Simulation summary

Q: What does LDA give for the HfSiO4 (010) surface [Cmmm] (6.5 Å film)?
A: The electron affinity (EA) is 5.71 eV.

Task: estimate the PBE result for the neutral P self-interstitial in InAlAsP [P3m1] (36-atom cell).
Answer: calculated maximum gap around the Fermi energy 0.281 eV and calculated highest occupied to lowest unoccupied eigenvalue gap 0.000 eV

Q: What does PBE0@PBE give for 2H-SnS2 [P-3m1]?
A: The calculated energy band gap is 2.75 eV.
As measured, it has a band gap of 2.3 eV (hexagonal).

Task: estimate the PBEsol result for Te-site Bi (site 2 of 2) in ordered ZnS0.5Te0.5 [P3m1] (1 in 8).
Answer: a 4.030 Å, lattice parameter c 13.38 Å, mean dopant–neighbour distance over the 4 closest atoms 2.611 Å and relative change in mean atomic volume 0.137 %

Task: estimate the PBEsol result for a neutral La monovacancy in LaAuGe [P6_3mc] (24-atom cell).
Answer: DOS within ~0.4 eV of EF 0.454 states/eV per atom

Q: What does PBEsol give for a neutral Pb vacancy in galena (PbS) [Fm-3m] (32-atom cell)?
A: The average outward displacement of the defect's nearest neighbors is 0.055 Å and the displacement d_max of the most displaced host atom is 0.074 Å.

Task: estimate the LAK result for the neutral O interstitial in MgSi2 [R-3m] (48-atom cell).
Answer: DOS within ~0.4 eV of EF 0.172 states/eV per atom

Q: What does PBE give for In2AlGaO6 [R3]?
A: The a is 5.290 Å and the lattice parameter c is 13.94 Å.